Computed values

We ran DFT-r2SCAN on a sheet of WSe2 (two layers, turned 180°, Se over a hollow) and found that its electron affinity χ is 3.65 eV.
We ran DFT (LDA) on AsSI (Pnma, no. 62) and found that its effective mass of electrons is 0.23 m_e.